Calculated properties

crystal & space group & case & functional & remark & density of states within about 0.4 eV of the Fermi level [states/eV per atom] \\
\hline
Mo2WTaSe8 & Cm, #8 & - & r2SCAN+rVV10 & doubtful & 0.256 \\
TaW3S4Se4 & P3m1, #156 & - & GFN1-xTB (tight binding) & - & 0.286 \\
ReMoS2Te2 & Imm2, #44 & +2% biaxial strain in the (010) plane, other dimensions held & DFT-PBEsol & doubtful & 0.408 \\
W5TaN6 & Pm, #6 & +1.6% biaxial strain in the (001) plane, other dimensions held & optB88-vdW & - & 0.473 \\